First-principles data

| Formula | Space group | Theory | Transverse speed of sound in a polycrystal [km/s] | Elastic Debye temperature [K] |
|---|---|---|---|---|
| Ga3As2PO12 | C2 | GGA-PBEsol | 2.385 | 330.3 |
| Mg2TiGeO6 | R3 | rigid-ion Morse (force field) | 4.437 | 678.7 |
| ordered GaSb0.25As0.75 | P-43m | MACE-MPA-0 (machine-learned potential) | 2.315 | 262.1 |
| Cu4MnCdSn2S8 | Amm2 | PET-OMat-S (machine-learned potential) | 2.313 | 279.5 |